SrCaSn2O6 (space group Amm2); r2SCAN; highest zone-centre vibration of the computed cell: 687.9 cm⁻¹; energy of mixing from CaSnO3 and SrSnO3 in the Cmcm structure: 5.752 meV/atom
Cu2ZrP2 (space group P-3m1), +1.5% [0001] uniaxial strain; r2SCAN; mean transverse strain: -0.361 %
TiNiCuAl (space group F-43m); LDA; density of states within about 0.2 eV of the Fermi level: 0.518 states/eV per atom; mean Fermi velocity: 3.148 10⁵ m/s
β-molybdenum monoboride (space group Cmcm), biaxially strained by +1% in the (010) plane; PBEsol; lowest optical phonon at the zone centre (negative if imaginary): 201.3 cm⁻¹